{"formula": "4H-silicon carbide", "case": "complex formed by a substitutional P impurity at the C site and a substitutional Cl impurity at the C site, 4H, q = -1, C1 defect symmetry", "xc": "PBEsol at r²SCAN's lattice", "mean distance from P to 4 Si neighbours (for the defect's P) [Å]": 2.128}